Simulation summary

Y$_{2}$Ga$_{7}$ (No. 164) by r2SCAN -> colour CIELAB (L*) 85, colour CIELAB (a*) -1, colour CIELAB (b*) 2, colour CIELAB (C*) 2
C11H11NO3 (P-1) by r²SCAN+rVV10 -> bulk over shear modulus 2.22, longitudinal sound speed 3.90 km/s, transverse sound speed 2.07 km/s, mean sound speed 2.32 km/s, Debye temperature 331 K, minimum lattice thermal conductivity 1.0 W/(m K)
Mg$_{2}$RuGa$_{3}$ (No. 194) by r2SCAN -> permittivity at 633 nm (ε1) 3.1, permittivity at 633 nm (ε2) 22
Y$_{3}$IrO$_{6}$ (No. 148) by r²SCAN+SOC -> valence spin splitting 0.00 meV, valence spin splitting coefficient α 0.00 eV Å, conduction spin splitting 0.00 meV, conduction spin splitting coefficient α 0.00 eV Å
Sr$_{3}$Zn$_{4}$Ga$_{2}$ (No. 12) by r2SCAN -> resistivity times mean free path along worst axis 34.0 ×10⁻¹⁶ Ω m², spin polarisation of current 3 %
Rb2MgTlSb2 (Ibam) by r²SCAN+rVV10 -> quadrupole coupling size (Sb) 292 MHz, highest NQR line (Sb) 84.1 MHz
Y$_{2}$NiAu$_{3}$ (No. 25) by r2SCAN (remark: elastically unstable) -> density 11 g/cm³
C22H14N2 (P-1) by r²SCAN+rVV10 -> mean Bader basin volume (C) 12.2 Å³, mean Bader basin volume (H) 6.2 Å³, mean Bader basin volume (N) 16.8 Å³
Ta$_{11}$W (No. 65) by r2SCAN -> absorption of a small sphere in water (400 to 700 nm) 18 μm²/μm³, absorption of a small sphere in water (700 to 1350 nm) 4.4 μm²/μm³
Sc$_{5}$Al (No. 65) by r2SCAN -> mean Bader charge (Sc) 0.57 e, mean Bader charge (Al) -2.37 e
YNi$_{2}$CuGa$_{4}$ (No. 166) by r2SCAN -> field gradient Vzz (Y) 1.60 ×10²¹ V/m², field gradient's asymmetry (Y) 0.00, field gradient Vzz (Ni) 0.44 ×10²¹ V/m², field gradient's asymmetry (Ni) 0.00, quadrupole coupling size (Ni) 1.72 MHz, highest NQR line (Ni) 0.862 MHz
Rb$_{2}$MnTe$_{2}$ (No. 72) by r²SCAN+rVV10 -> electrons per atom (filled shells, Te 5p) 5.2, band centre from the valence band top (filled shells, Te 5p) -1.33 eV